- Mg3In2Se6 (space group R3): r2SCAN formation energy from the elements -1.10 eV atom⁻¹